{"formula": "ordered Ta2.5Nb0.5Sn", "sg": "P-4m2, no. 115", "xc": "DFT-r2SCAN", "density [g/cm³]": 13.81, "energy above competing phases [meV/atom]": 4, "cohesive energy [eV/atom]": 6.70, "states at Fermi level [per eV per atom]": 1.16}
{"formula": "TiV5C6", "sg": "C2/m", "xc": "anisotropic Eliashberg theory in r2SCAN", "superconducting temperature by anisotropic Eliashberg theory in r2SCAN [K]": 16.3}
{"formula": "Bi2Li3Te", "sg": "P4/nmm, no. 129", "xc": "r2SCAN+rVV10", "net moment [μB/atom]": 0.0}
{"formula": "AuK", "sg": "Fm-3m, no. 225", "xc": "DFT-HSE06", "calculated least direct gap [eV]": 2.65}
{"formula": "AsPtSc", "sg": "F-43m, no. 216", "xc": "r2SCAN, with independent particles", "film's extinction coefficient k at 365 nm": 2.32, "film's refractive index n at 365 nm": 2.98}
{"formula": "Sb3Ta5W4", "sg": "P42/mmc, no. 131", "xc": "r2SCAN+rVV10", "shear modulus [GPa]": 114, "Young's modulus [GPa]": 295}
{"formula": "Cd2CsTe4Y", "sg": "C2/m, no. 12", "case": "(001) surface", "xc": "r2SCAN+rVV10", "surface energy [J/m2]": 0.2}
{"formula": "TiTa3O6", "sg": "R-3", "xc": "r2SCAN+U", "bulk modulus [GPa]": 171}
{"formula": "Al2O9Rh4", "sg": "P-3c1, no. 165", "xc": "DFT-HSE06", "energy of formation [eV/atom]": -1.6}
{"formula": "TiVO3", "sg": "R-3", "xc": "DFT-HSE06", "calculated band gap [eV]": 1.4}
{"formula": "Ag2Ni2O9Te3", "sg": "R3, no. 146", "xc": "r2SCAN+U", "density [g/cm³]": 6.21, "energy above competing phases [meV/atom]": 138}
{"formula": "Bi8Fe5Cr3O24", "sg": "P1", "xc": "r2SCAN+U", "shear modulus [GPa]": 56, "Young's modulus [GPa]": 145}